Crystal & Symmetry & Case & observed & Theory & Remark & Result \\
\hline
MoRh & R$\bar{3}$m & +1% (0001) biaxial strain & - & DFT (r2SCAN) & - & DOS within ~0.2 eV of E$_F$ 0.864 states/eV per atom; mean Fermi velocity ⟨v$_F$⟩ 6.213 10⁵ m/s \\
HfZr2Al2N5 & R-3m & - & - & DFT (PBEsol) & - & formation energy from the elements -1.58 eV atom⁻¹ \\
MnFe$_2$Pd$_4$Ni$_5$ & Pmm2 & +1% (001) biaxial strain & - & DFT-LDA & - & magnetization M 1.16 Bohr magnetons per atom \\
RuV$_2$WO$_{10}$ & Pmn2$_1$ & - & - & PET-OMat-S (machine-learned potential) & without LO-TO splitting & highest optical phonon frequency at Γ 967 cm⁻¹ \\
Nb$_5$C$_2$N$_3$ & R$\bar{3}$m & - & - & MACE-MPA-0 (machine-learned potential) & - & bulk modulus K 301 GPa \\
Mo2Ni & Fm-3m & at 3 GPa & - & DFT (PBE) & - & calculated band gap E$_g$ 0.00 eV \\
CuAu-ordered GaP$_{0.5}$As$_{0.5}$ & - & - & - & DFT (PBE) & - & crystal density 4.580 g/cc; average distance from each atom to its closest neighbor 2.421 Å; unit-cell parameter a 3.976 Å; unit cell dimension c 5.626 Å; mean bond length between the Ga site and its 4 nearest neighbours 2.436 Å \\
In2Al5As5Sb2 & R3m & -1% biaxial strain in the (0001) plane & - & DFT (PBE) & - & volume per atom 26.6 Å³ per atom \\
S & P3221 & at 4.5 GPa & S (S8 molecular solid, Fddd) at ambient pressure: density = 2.07 g/cm³ (298 K) & DFT (PBEsol) & - & crystal density 2.886 g/cc; average distance from each atom to its closest neighbor 2.102 Å; min. NN distance for S 2.102 Å \\
ordered GaTe$_{0.5}$Se$_{0.25}$S$_{0.25}$ & - & 2D slab, uniaxial strain of -2% parallel to the shortest primitive vector & - & PET-OMat-S (machine-learned potential) & - & strain-induced change in total energy 2.748 meV per atom; uniaxial stress (tension positive) -1.307 N/m \\
AgIn & P$\bar{6}$m2 & [11$\bar{2}$0] axis strained uniaxially by +0.75% & - & DFT (r2SCAN) & without LO-TO splitting & highest optical phonon frequency at Γ 148 cm⁻¹ \\
Pb$_2$MgF$_6$ & P$\bar{3}$m1 & - & - & DFT (PBE) & - & formation energy from the elements -2.65 eV atom⁻¹ \\
CdHgBeTe$_3$ & P3m1 & [1$\bar{1}$00] axis strained uniaxially by +0.75% & - & DFT (PBE) & - & effective mass of electrons 0.05 m_e \\
ordered PtSSe$_{0.5}$Te$_{0.5}$ & Cm & - & - & DFT (PBE) & - & calculated band gap E$_g$ 0.00 eV \\
Ba$_2$SrTi$_3$O$_9$ & Cmm2 & -1.2% (010) biaxial strain & - & DFT (PBEsol) & - & largest O–ligand distance in the first coordination shell 1.987 Å; out-of-plane strain ε$_⊥$ for the (010) orientation 0.702 % \\
ordered CuGaS$_{1.5}$Se$_{0.5}$ & C2 & - & - & vdW-DF-C09 & - & formation energy from the elements -0.65 eV atom⁻¹ \\